chalcopyrite lithium indium ditelluride by rev-vdW-DF2 -> volume 33.5 Å³ per atom
tetragonal In₂TlCsO₄ (space group I4̄, no. 82) by r²SCAN+rVV10 -> volume 19.4 Å³ per atom
Nb6Bi (space group P4/nmm) by r2SCAN -> volume 20.1 Å³ per atom
Y3Zr9Pt9Au3Sb16 (space group P1) by r2SCAN -> volume 21.8 Å³ per atom
monoclinic TiAlLiSe₄ (space group P2/m, no. 10) by r2SCAN -> volume 21.3 Å³ per atom
trigonal MoTiZnO₆ (space group P3, no. 143) by r²SCANh -> volume 10.9 Å³ per atom
orthorhombic MnGe₇O₁₆ (space group Immm, no. 71) by HSE06 -> volume 9.3 Å³ per atom
tetragonal SnInRu₄NbZr (space group P4/mmm, no. 123) by r²SCAN+rVV10 -> volume 16.2 Å³ per atom
CaRe4Si2 (space group Pnnm) by r2SCAN -> volume 16.0 Å³ per atom
trigonal ZrPbSi₂Se₆ (space group P312, no. 149) by r²SCAN+rVV10 -> volume 26.9 Å³ per atom
monoclinic Au₅PdK₄ (space group C2/m, no. 12) by r2SCAN -> volume 26.7 Å³ per atom
cubic V₂Sm₂O₇ (space group Fd3̄m, no. 227) by r²SCAN+U -> volume 11.9 Å³ per atom
tetragonal Mg₃CuO₄ (space group I4/mmm, no. 139) by r²SCAN+U -> volume 9.3 Å³ per atom
OsSb3 (space group Im-3) by PBEsol -> volume 25.2 Å³ per atom
orthorhombic TaIr₃Ni₂O₁₂ (space group Cmmm, no. 65) by r2SCAN -> volume 10.7 Å³ per atom
orthorhombic AlBeB₆ (space group Cmce, no. 64) by r2SCAN -> volume 8.4 Å³ per atom